Compound	Space group	System	Functional	Remark	Result
(110)-oriented silicon in which every top surface atom carries one H atom	-	etch step Cl2(g) → Cl (on the site's neighbour Si) + Cl (on the site's own Si), with the surface's Si-Si parted (the first reaction of Cl2 near the Si-Si back bond of (*Si)(*SiH)2SiH), simulation cell of 1.25 nm²	transition-state theory on RPBE//r2SCAN+rVV10	r2SCAN+rVV10 missed its lab check on barriers; another bond may react more easily	log10 of the rate of passage through the TS in s⁻¹ per free site from the gas-phase reactant at 1 Torr and 25 °C -9.4; log10 of the rate of passage through the TS in s⁻¹ per free site from the gas-phase reactant at 1 Torr and 250 °C -4.1; log10 of the rate of passage through the TS in s⁻¹ per free site from the gas-phase reactant at 1 Torr and 600 °C -1.2
one rhodium atom replacing silicon 4.2 Å into CsCl-type RuSi from the (110) facet terminated by ruthenium and silicon	-	-	RPBE on rescaled rev-vdW-DF2 geometries	the same calculation in rev-vdW-DF2 missed its lab check on pure metals	formation energy of substitutional Rh on the Si site (referenced to the elemental solids) 2.15 eV
sinoite (disilicon dinitride oxide)	-	Ni_i diffusion, path: the lowest for long-range travel along one line, charge +1	HSE	a rival form or path lies close; the supercell may bias an open shell's anisotropy; not checked against measurements	strain derivative of the migration barrier for biaxial strain in the (001) plane (tensile positive) -50 meV/%; strain coefficient of the migration energy under uniaxial tension along [100] 9 meV/%
rutile tin dioxide	-	iron at an interstitial site, orientation-averaged, defect charge +2, spin moment 4 μ_B, concentration 1·10²⁰ cm⁻³, neglecting scattering by free electrons and holes	r2SCAN + T-matrix and Boltzmann transport	this method missed its lab check on dopants that give free carriers; the defect's scattering is probably a little low; leaves out scattering by the defect's spin or reorientation	lattice thermal conductivity reduction at 300 K 34 %; defect contribution to the thermal resistivity at 300 K 11 m K/kW
elementary step *SiFN(CH3)2 → *SiN(CH3)2 + *F on the Si/Ti-terminated (131) facet of TiSi2 (C54 structure, a < b < c)	-	-	optB88-vdW//rev-vdW-DF2	not checked against measurements	ΔE of reaction with adsorbates at infinite separation -0.63 eV
α-cristobalite SiO2(101) slab with single (Q3) silanols at a coverage of 4.9 nm⁻²	-	surface O atom (bonded to H and Si, and to Ru of the adsorbate; level with the adsorbate-free surface's top heavy atom) beside the adsorbed product of the step O-Ru(EtCp)* + O3 → O-Ru(EtCpO3)* (earlier: Ru(EtCp)(dmpd) binds at O-H and loses dmpd as Hdmpd; dmpd = 2,4-dimethylpentadienyl), adsorbate coverage of 0.61 per nm²	r2SCAN ΔSCF on r2SCAN+rVV10 geometries	its lab check passed, but had no case like this; the product may have lower forms	O 1s BE (vs. E_vac of the adsorbate-free surface, one-point calibration to experiment) 539.01 eV; E_B(O 1s) − E_B(substrate O 1s) 1.04 eV; O 1s XPS shift due to initial-state effects, measured from the substrate's own peak 0.98 eV; O 1s final-state shift vs. the substrate line 0.06 eV
cubic Y2O3	Ia-3	Al on Y's site next to Ca on Y's site, charge 0, spin 1/2, on the Y site with 6 O at a mean 2.28 Å and the Y site with 6 O at a mean 2.28 Å, about C1 symmetry, nucleus: Y with 6 O at 2.22 to 2.40 Å, 2.22 Å from the atom with the most spin	HSE	a lower, rearranged state exists	Voronoi atomic spin population ρ -0.014 electrons; atomic s spin population ρ_s (PAW sphere) -0.002 electrons; PAW-sphere p spin population of the atom -0.008 electrons; d-orbital spin population in the atom's PAW sphere -0.016 electrons
anatase titanium dioxide	-	titanium-site yttrium	r2SCAN with HSE06 band edges	this method missed its lab check on levels	ZPL energy for electron capture by the 0 charge state 2.79 eV; Franck–Condon relaxation energy on electron trapping by the 0 charge state 1.37 eV; avg. phonon energy (e⁻ capture at q = 0) 56 meV; S (Huang–Rhys, lower bound) for e⁻ capture at q = 0 24.4; classical ΔE_b for nonradiative electron capture at charge 0 0.37 eV; PL FWHM (300 K, electron capture, initial charge 0) 0.73 eV